Fe substituting for Al in Ta2MoAlN2 in P4/nmm (1 in 8) was studied in DFT-PBEsol (remark: doubtful), where its substitutional energy equals -1.01 eV. Within DD-r2SCANH, Sb on the Si site (Sb_{Si}) in tetragonal ZnAg₂SiTe₄ in I4̄, No. 82 (with 12.5% antimony) is found to have a total magnetization of the cell of 1 Bohr magnetons and a max. atomic spin moment ms of 0.121 Bohr magnetons.